First-principles data

## Rb2NaInI2Cl2 [P2/m]
WC results
remark: doubtful: it includes the strain energy of another functional's geometry
enthalpy of mixing ΔH_mix from the P2/m end members Rb₂NaInI₄ and Rb₂NaInCl₄: 41.51 meV per atom